DFT results

Formula, Space group, Method, Directionally averaged hole effective mass (harmonic mean) [m_0], Hill-averaged shear modulus GH [GPa], Young's modulus E in the Hill approximation [GPa], Elastic stiffness constant C11 [GPa], Elastic stiffness constant C12 [GPa]
trigonal hafnium platinum sulfide (HfPt2S6), "P-31m, #162", rev-vdW-DF2, 0.693, 12.78, 34.29, 111.8, 41.13